Computed values

We ran r2SCAN+rVV10//rev-vdW-DF2 on solid Mn(C14H23)2 (C14H23 has SMILES CC(C)c1cc(C(C)C)c(C(C)C)[cH-]1) (molecular crystal, space group P-1, 1 formula unit per primitive cell) (remark: the same calculation in rev-vdW-DF2 missed its lab check on differences between like compounds) and found that its sublimation enthalpy at 298 K is 151.2 kJ/mol.
We ran rev-vdW-DF2//r2SCAN+rVV10 on the reaction N2H4 → NHNH2* + H* (dissociative adsorption) on bare Re(0001) (1.05 nm² cell) (remark: r2SCAN+rVV10 missed its lab check on barriers) and found that its activation barrier (from the adsorbed state) is 0.82 eV, its transition-state energy (relative to the separated reactants) is -0.73 eV and its reverse barrier is 1.87 eV.
We ran DD-RSH-CAM on P_Mg in ordered Mg0.75Cd0.25Te [P-43m, No. 215] (an ordered alloy) (remark: spin-orbit coupling matters here, and is left out; a charge may not be stable) and found that its transition level above valence band (+3/+2) is 0.21 eV, its transition level below conduction band (+3/+2) is 3.14 eV, its transition level above valence band (-2/-3) is 3.13 eV and its transition level below conduction band (-2/-3) is 0.22 eV.
We ran PBEsol on strontium and niobium co-doped Hf0.5Zr0.5O2, monoclinic P21/c polymorph, 6.25% and 12.5% of cation sites respectively (stress-free, one quasi-random Hf13Zr13Nb4Sr2O64 cell) and found that its mean static permittivity (at fixed strain) is 21.4, its lowest principal static permittivity (at fixed strain) is 17.0, its middle principal static permittivity (at fixed strain) is 22.7 and its highest principal static permittivity (at fixed strain) is 24.5.